DFT results

monoclinic Ti4CuSi4 (space group C2/m) | MACE-MPA-0 (machine-learned potential) | bulk modulus K: 148 GPa
orthorhombic ScHfAg (space group Pnma), (001) surface, 6.0 Å film | HSE03 | density of electronic states g(E) within roughly 0.2 eV on either side of the Fermi level: 1.490 states/eV per atom
tetragonal IrNiCu2 (space group P4mm), (110) surface, 7.4 Å film | r2SCAN meta-GGA | density of electronic states g(E) within roughly 0.2 eV on either side of the Fermi level: 0.970 states/eV per atom
tetragonal FeCu4Pd4 (space group I4/mmm) | r2SCAN meta-GGA | density ρ: 10.26 g/cc | average distance from each atom to its closest neighbor: 2.531 Å | lattice parameter a: 7.843 Å | unit-cell edge length c: 3.873 Å | mean Cu–neighbor distance (12 nearest neighbors): 2.640 Å
monoclinic Sc6As2S (space group C2/m), (110) surface, 14.1 Å film | r2SCAN meta-GGA | average distance from each atom to its closest neighbor: 2.623 Å | slab thickness between the outermost nuclei: 13.05 Å | min. internuclear distance: 2.475 Å
orthorhombic LaO3 (space group Cmcm), (001) surface, 10.4 Å film | HSE06 hybrid DFT | calculated energy gap: 0.00 eV
tetragonal Sc3PdNi2 (space group P4/mmm), (110) surface, 9.0 Å film | SCAN+rVV10 | workfunction: 3.66 eV
ε-indium monoselenide, two-dimensional crystal, 2 layers | r2SCAN+D3(BJ) | ionization energy: 5.91 eV
orthorhombic Mn5FeCo6 (space group Cmmm) | HSE06 hybrid DFT | density of electronic states g(E) within roughly 0.4 eV on either side of the Fermi level: 0.604 states/eV per atom | degree of spin polarisation around EF: -63.62 % | maximum spin magnetic moment on a single atom: 3.570 μ_B
CuAlSeTe (space group I212121) | r2SCAN meta-GGA | Voigt–Reuss–Hill shear modulus: 28.74 GPa | Young's modulus E in the Hill approximation: 74.69 GPa | Hill-averaged Poisson ratio: 0.299 | speed of sound (longitudinal, polycrystalline): 4.460 km s⁻¹ | transverse acoustic velocity vT in polycrystalline form: 2.386 km s⁻¹ | Debye temperature from elastic constants: 273.4 K
AuGaS2 (space group Cc), (010) surface, 16.8 Å film | PET-MAD-S 1.6+D3(BJ) (machine-learned potential) | surface energy γ: 0.51 J m⁻²
monoclinic TiSn3S8 (space group C2/m), In atom occupying a Sn lattice site (site 1 of 2), 1 in 6 | rVV10 (remark: doubtful: it relaxed to a cell whose proportions differ from the given one's by over 8%) | density of electronic states g(E) within roughly 0.4 eV on either side of the Fermi level: 0.325 states/eV per atom